Simulation summary

Task: estimate the PBEsol on HSE06 geometries result for Hf-site Sn neighboring O-site F in monoclinic HfO2 (charge 0, spin 1/2, on the O site with 3 Hf at a mean 2.08 Å, about C1 symmetry, nucleus: Hf with 7 O at 2.01 to 2.29 Å, 3.84 Å from the atom with the most spin) (remark: this charge is never the stable one; the isotropic part lacks core polarization).
Answer: isotropic hyperfine coupling constant of ¹⁷⁷Hf 8.63 MHz and dipolar ¹⁷⁷Hf hyperfine coupling constant T (A∥ = a_iso + 2T) 0.59 MHz